[PBEsol+DMFT] NbAuIn (P63/mmc, #194): largest local d moment surviving at long times in the paramagnet = 0.391 μB, maximum instantaneous local moment of a d shell = 1.841 μB, quasiparticle mass renormalisation = 1.266
[PBEsol+DMFT] L12-ordered CrPt3, Ge_Pt center, 8.33% Ge: largest local d moment surviving at long times in the paramagnet = 3.456 μB, maximum instantaneous local moment of a d shell = 3.712 μB
[PBEsol+DMFT] Co7Ge (Pmm2, #25): largest local d moment surviving at long times in the paramagnet = 0.732 μB, maximum instantaneous local moment of a d shell = 1.625 μB
[PBEsol+DMFT] V2WMoS8 (P3m1, #156), neutral Mo_V center (site 1 of 2), 36-atom cell: largest local d moment surviving at long times in the paramagnet = 0.480 μB, maximum instantaneous local moment of a d shell = 1.807 μB
[PBEsol+DMFT] Cu2CrGaO4 (C2/m, #12), Pb_Cu center, 1 in 8: largest local d moment surviving at long times in the paramagnet = 2.908 μB, maximum instantaneous local moment of a d shell = 3.053 μB
[PBEsol+DMFT] FeIr3Ga2 (P4/mmm, #123): largest local d moment surviving at long times in the paramagnet = 2.854 μB, maximum instantaneous local moment of a d shell = 3.006 μB
[PBEsol+DMFT] Zr3Fe (P4/mmm), Zn substituting for Fe, 1 in 8: largest local d moment surviving at long times in the paramagnet = 0.620 μB, maximum instantaneous local moment of a d shell = 1.794 μB
[PBEsol+DMFT] Mg3RuO6 (R-3, #148), Mn_Ru center (site 2 of 2), 1 in 4: largest local d moment surviving at long times in the paramagnet = 2.899 μB, maximum instantaneous local moment of a d shell = 3.152 μB
[PBEsol+DMFT] TiIrPdCu (F-43m, #216): largest local d moment surviving at long times in the paramagnet = 0.085 μB, maximum instantaneous local moment of a d shell = 1.550 μB, quasiparticle mass renormalisation = 1.075
[PBEsol+DMFT] FeB2, (10-10) slab, about 10 Å thick, with Ru for the outermost Fe: largest local d moment surviving at long times in the paramagnet = 0.227 μB, maximum instantaneous local moment of a d shell = 1.702 μB, quasiparticle mass renormalisation = 1.274
[PBEsol+DMFT] BaRhSbO6 (P312, #149), Pt_Rh center, 1 in 6: largest local d moment surviving at long times in the paramagnet = 1.404 μB, maximum instantaneous local moment of a d shell = 1.903 μB
[PBEsol+DMFT] MoTe2, Al substituting for Mo in a sheet, 11.1% Al: largest local d moment surviving at long times in the paramagnet = 0.275 μB, maximum instantaneous local moment of a d shell = 1.813 μB
[PBEsol+DMFT] CrMo2CN2 (P-6m2, #187), P_N center, 1 in 8: largest local d moment surviving at long times in the paramagnet = 2.686 μB, maximum instantaneous local moment of a d shell = 3.160 μB
[PBEsol+DMFT] Fe2Te (P-3m1, #164), 2D slab, 1 layer: largest local d moment surviving at long times in the paramagnet = 2.088 μB, maximum instantaneous local moment of a d shell = 2.474 μB
[PBEsol+DMFT] HfRh3 (Pm-3m, #221): largest local d moment surviving at long times in the paramagnet = 0.045 μB, maximum instantaneous local moment of a d shell = 1.247 μB, quasiparticle mass renormalisation = 1.119
[PBEsol+DMFT] orthorhombic BiMnO3: largest local d moment surviving at long times in the paramagnet = 3.885 μB, maximum instantaneous local moment of a d shell = 4.007 μB
[PBEsol+DMFT] IrCoAl2 (P4/mmm, #123): largest local d moment surviving at long times in the paramagnet = 0.259 μB, maximum instantaneous local moment of a d shell = 1.358 μB, quasiparticle mass renormalisation = 1.460
[PBEsol+DMFT] Sc3CoCu2 (Cmmm, #65): largest local d moment surviving at long times in the paramagnet = 0.249 μB, maximum instantaneous local moment of a d shell = 1.444 μB
[PBEsol+DMFT] FeRuCoNi (Fmmm, #69): largest local d moment surviving at long times in the paramagnet = 1.891 μB, maximum instantaneous local moment of a d shell = 2.418 μB
[PBEsol+DMFT] L12 TiIr3 (Pm-3m), W substituting for Ir, 8.33% W: largest local d moment surviving at long times in the paramagnet = 0.059 μB, maximum instantaneous local moment of a d shell = 1.564 μB
[PBEsol+DMFT] Fe3GaSi2 (P6/mmm, #191): largest local d moment surviving at long times in the paramagnet = 1.061 μB, maximum instantaneous local moment of a d shell = 1.927 μB
[PBEsol+DMFT] Ti2Mo2CN3 (P3m1), Sn substituting for Ti (next to 3 C and 3 N), 1 in 8: largest local d moment surviving at long times in the paramagnet = 0.185 μB, maximum instantaneous local moment of a d shell = 1.718 μB
[PBEsol+DMFT] CrMn2Ga (P4/mmm, #123), (110) face, 4.0 Å film: largest local d moment surviving at long times in the paramagnet = 4.673 μB, maximum instantaneous local moment of a d shell = 4.713 μB
[PBEsol+DMFT] Co3Ga3Ge (R-3m, #166): largest local d moment surviving at long times in the paramagnet = 0.267 μB, maximum instantaneous local moment of a d shell = 1.367 μB
[PBEsol+DMFT] FeRh3Al2 (P4/mmm): largest local d moment surviving at long times in the paramagnet = 2.938 μB, maximum instantaneous local moment of a d shell = 3.069 μB
[PBEsol+DMFT] Cd2Zn2S3Se (Fmm2, #42), Cu_Zn center, 10% Cu: largest local d moment surviving at long times in the paramagnet = 0.009 μB, maximum instantaneous local moment of a d shell = 0.193 μB
[PBEsol+DMFT] Lu2Ni2In (P4/mbm, #127), (100) face, 3.6 Å film: largest local d moment surviving at long times in the paramagnet = 0.041 μB, maximum instantaneous local moment of a d shell = 0.990 μB, quasiparticle mass renormalisation = 1.101
[PBEsol+DMFT] TlCoBiCl6 (P312, #149), (11-20) face, 10.0 Å film: largest local d moment surviving at long times in the paramagnet = 2.940 μB, maximum instantaneous local moment of a d shell = 2.952 μB
[PBEsol+DMFT] NiCu3 (R-3m), (11-20) surface, 3.7 Å film: largest local d moment surviving at long times in the paramagnet = 0.623 μB, maximum instantaneous local moment of a d shell = 1.020 μB, quasiparticle mass renormalisation = 2.282
[PBEsol+DMFT] IrCo7Ni2 (C2/m, #12), (100) face, 6.2 Å film: largest local d moment surviving at long times in the paramagnet = 1.266 μB, maximum instantaneous local moment of a d shell = 1.779 μB, quasiparticle mass renormalisation = 2.972
[PBEsol+DMFT] Li2ScMnSe4 (P2/m, #10), neutral v_Se center (next to 3 Li, 2 Mn and 1 Sc), 32-atom cell: largest local d moment surviving at long times in the paramagnet = 4.441 μB, maximum instantaneous local moment of a d shell = 4.488 μB
[PBEsol+DMFT] LiRhSe2 (P-3m1, #164): largest local d moment surviving at long times in the paramagnet = 0.039 μB, maximum instantaneous local moment of a d shell = 1.167 μB